DFT results

Compound, Symmetry, Case, Theory, Result
CaSn2S3, "P-3m1, #164", -, r2SCAN, median optical excitation energy 3.671 eV
Ca4TeSF4, "Cmmm, #65", +2.4% uniaxial strain along [010], r2SCAN, median optical excitation energy 6.285 eV; E_strained − E_unstrained 3.077 meV/atom; σ_uniaxial (tensile > 0) 2.495 GPa
Mg2Ta2O7, C2/m, -1% uniaxial strain along [100], HSE06+BSE, median optical excitation energy 9.015 eV
Sr2FeAsO6, "I4/m, #87", spins alternating (101) planes, evGW@r²SCAN, median optical excitation energy 11.93 eV
CuAgSiSSe2, P21, -, r2SCAN, median optical excitation energy 4.768 eV
Ca3PSb, "Pmmn, #59", -, PBEsol, median optical excitation energy 2.981 eV; harmonic mean of the directional hole effective masses 0.432 m0; Hill shear modulus 27.66 GPa; Hill-averaged Young's modulus 68.73 GPa; Voigt-Reuss-Hill Poisson ratio ν_VRH 0.243
Ga2AlB2N5, "Imm2, #44", +3.6% shear strain between [010] and [001], r2SCAN, median optical excitation energy 9.735 eV; E_strained − E_unstrained 8.124 meV/atom; shearing stress 8.201 GPa
rock-salt MgTe, -, -, HSE06+BSE, median optical excitation energy 4.270 eV
Cu2HfSSe2, "C2/m, #12", -, r2SCAN, median optical excitation energy 4.145 eV
P, Pa-3, -, r²SCAN+D3(BJ), median optical excitation energy 3.979 eV
In3Al2Sb5, R3m, -, r2SCAN, median optical excitation energy 3.462 eV
ordered SnSe0.5Te0.5, "Cm, #8", on the lattice of Pb2SeTe, HSE06+BSE, median optical excitation energy 2.535 eV
ordered HgSe0.75S0.25, "Pm, #6", -, HSE12, median optical excitation energy 5.411 eV
CO2, "P42/mnm, #136", at 4 GPa, r²SCAN+D3(BJ), median optical excitation energy 10.03 eV
Pb2HgO2Cl2, "C2/m, #12", -1.2% biaxial strain in the (010) plane, rev-vdW-DF2, median optical excitation energy 5.893 eV; E_strained − E_unstrained 1.155 meV/atom; ⟨σ∥⟩ (tension positive) -0.572 GPa
Sr2LaTaO6, "R-3, #148", -, TASK, median optical excitation energy 10.29 eV
NaLiRaSnSe4, "I-4, #82", -2.4% biaxial strain in the (001) plane, rSCAN, median optical excitation energy 5.780 eV; E_strained − E_unstrained 6.891 meV/atom; ⟨σ∥⟩ (tension positive) -1.593 GPa
LiTiPtGa, "F-43m, #216", -, HSE06+BSE, median optical excitation energy 3.141 eV
Mg4SSe2Te, "Aem2, #39", -, PBEsol, median optical excitation energy 5.710 eV; configurational energy (I-42m ordering taken as zero) 5.573 meV/atom
stannite Cu2ZnGeS4, I-42m, +4.5% shear strain between [001] and [100], PBEsol, median optical excitation energy 4.226 eV; E_strained − E_unstrained 5.759 meV/atom; shearing stress 2.241 GPa
CS2, Cmce, -, rVV10, median optical excitation energy 3.868 eV
2H-WTe2, "P63/mmc, #194", -0.75% uniaxial strain along [11-20], HLE17, median optical excitation energy 3.224 eV
NaBe2Zn2P3, C2/m, R-3m order with 67% unlike pairs, PBE0-1/3, median optical excitation energy 6.496 eV
zinc-blende MgSe, "F-43m, #216", -3% biaxial strain in the (001) plane, r2SCAN, median optical excitation energy 6.936 eV; E_strained − E_unstrained 7.847 meV/atom; ⟨σ∥⟩ (tension positive) -1.638 GPa
KNbO3, Pm-3m, -0.5% uniaxial strain along [001], r2SCAN, median optical excitation energy 5.538 eV; E_strained − E_unstrained 0.466 meV/atom; σ_uniaxial (tensile > 0) -2.051 GPa
Hf4ZrTiN4O6, "Cm, #8", at 4 GPa, r2SCAN, median optical excitation energy 7.323 eV
thortveitite-type Sc2Ge2O7, -, -, r2SCAN, median optical excitation energy 9.232 eV
CuAu-ordered CuInS2, P-4m2, -0.5% uniaxial strain along [110], r2SCAN, median optical excitation energy 4.556 eV; E_strained − E_unstrained 0.087 meV/atom; σ_uniaxial (tensile > 0) -0.220 GPa
Bi2InO4F, "C2/m, #12", -0.8% biaxial strain in the (001) plane, PBEsol, median optical excitation energy 6.073 eV; E_strained − E_unstrained 1.356 meV/atom; ⟨σ∥⟩ (tension positive) -1.542 GPa
WTeO6, P3, -, GW (G₀W₀@PBE), median optical excitation energy 6.519 eV
La3Cu3Sb4, "I-43d, #220", -, PBEsol, median optical excitation energy 2.085 eV
SrCaSb4O8, "Cm, #8", -, SCAN+rVV10, median optical excitation energy 6.953 eV